Computed values

DFT (LDA) run on Ag5In2Sn in Pmmm, Zn replacing In, doped with 25% zinc finished: density of states within about 0.4 eV of the Fermi energy = 0.318 states/eV per atom
LAK run on MgAu5Al2 in Cmmm finished: density of states within about 0.4 eV of the Fermi energy = 0.224 states/eV per atom
r2SCAN+rVV10 run on NbPtS3Te in Pm finished: density of states within about 0.4 eV of the Fermi energy = 0.364 states/eV per atom
r2SCAN+rVV10 run on LaAl4 in I4/mmm, neutral Al vacancy defect (5-fold site), 25 atoms per supercell finished: density of states within about 0.4 eV of the Fermi energy = 0.424 states/eV per atom
DFT-r2SCAN run on Zr3NbN4 in R-3m finished: density of states within about 0.4 eV of the Fermi energy = 0.363 states/eV per atom
DFT-PBEsol run on MgPd9Cu2 in P4/mmm, neutral Pd vacancy defect (site 4 of 4), 48 atoms per supercell finished: density of states within about 0.4 eV of the Fermi energy = 0.906 states/eV per atom
r2SCAN+rVV10 run on SnGe7 in C2/m finished: density of states within about 0.4 eV of the Fermi energy = 0.034 states/eV per atom
mBEEF run on bcc Au, substitutional Cr, doped with 6.25% chromium finished: density of states within about 0.4 eV of the Fermi energy = 0.310 states/eV per atom, spin polarization P close to the Fermi level = 19.26 %, net μ_spin per cell = 4.347 μ_B, largest atomic spin magnetic moment = 3.929 μ_B
DFT (LDA) run on A15 Mo3Al in Pm-3n, Sc replacing Al, 1 of 8 replaced finished: density of states within about 0.4 eV of the Fermi energy = 0.477 states/eV per atom
vdW-DF-cx run on Nb3Si2 in P4/mbm, Mn replacing Si, 1 of 12 replaced finished: density of states within about 0.4 eV of the Fermi energy = 0.591 states/eV per atom, spin polarization P close to the Fermi level = -6.83 %, net μ_spin per cell = 1.691 μ_B, largest atomic spin magnetic moment = 1.860 μ_B
BEEF-vdW run on Ba2Ag3GaAl4 in C222, Ca replacing Ba, 1 of 6 replaced finished: density of states within about 0.4 eV of the Fermi energy = 0.537 states/eV per atom
DFT-PBEsol run on CuMn4GaSe8 in I-4m2, neutral Se vacancy defect (next to 1 Ga and 3 Mn), 28 atoms per supercell finished: density of states within about 0.4 eV of the Fermi energy = 0.634 states/eV per atom, spin polarization P close to the Fermi level = 3.65 %, net μ_spin per cell = 29.01 μ_B, largest atomic spin magnetic moment = 3.630 μ_B
AM05 run on Ta4CoP in P4/mcc finished: density of states within about 0.4 eV of the Fermi energy = 0.741 states/eV per atom
DFT-PBEsol run on Zr5Pb3Se in P6_3/mcm, P replacing Se, 1 of 4 replaced finished: density of states within about 0.4 eV of the Fermi energy = 0.517 states/eV per atom
r2SCAN+SOC run on ordered Sr0.25Ca0.75Ag in Pmm2, Pb replacing Ag (next to 2 Ag, 6 Ca and 1 Sr), 1 of 16 replaced finished: density of states within about 0.4 eV of the Fermi energy = 0.530 states/eV per atom
HSE12 run on Y4SnBi2 in I-42d, neutral Y self-interstitial, 28 atoms per supercell finished: density of states within about 0.4 eV of the Fermi energy = 0.690 states/eV per atom
DFT (LDA) run on AgIn3 in Pm-3m, neutral In vacancy defect (10-fold site), 24 atoms per supercell (remark: doubtful) finished: density of states within about 0.4 eV of the Fermi energy = 0.389 states/eV per atom
DFT-HSE06 run on SnPtS2Te2 in Imm2, P substituting for Te (next to 2 Pt and 1 Sn), 1 in 8 finished: density of states within about 0.4 eV of the Fermi energy = 0.112 states/eV per atom
DFT (LDA) run on TiV7 in R-3m finished: density of states within about 0.4 eV of the Fermi energy = 1.672 states/eV per atom
DFT-r2SCAN run on Sr2Zn3Al in P-6m2 finished: density of states within about 0.4 eV of the Fermi energy = 0.613 states/eV per atom
DFT-r2SCAN run on Ti2ZrMoS8 in C2/m finished: density of states within about 0.4 eV of the Fermi energy = 0.291 states/eV per atom, spin polarization P close to the Fermi level = 72.62 %, largest atomic spin magnetic moment = 1.325 μ_B
SOGGA run on Ir2CuO6 in P42/mnm finished: density of states within about 0.4 eV of the Fermi energy = 0.673 states/eV per atom
DFT-r2SCAN run on Hf4Cr2CN5 in P-3m1, neutral Hf vacancy defect (next to 3 C and 3 N), 48 atoms per supercell finished: density of states within about 0.4 eV of the Fermi energy = 0.244 states/eV per atom, spin polarization P close to the Fermi level = 8.97 %, net μ_spin per cell = 21.88 μ_B, largest atomic spin magnetic moment = 2.641 μ_B
r2SCAN+D3(BJ) run on ZrCuGeAs in P4/nmm, Si replacing Ge, doped with 25% silicon finished: density of states within about 0.4 eV of the Fermi energy = 0.190 states/eV per atom